First-principles data

compound & symmetry & method & surface energy by the RPA [J/m²] \\
\hline
delafossite CuInO2 & R-3m & RPA on RPBE's orbitals, for r2SCAN's lowest face & 0.88 \\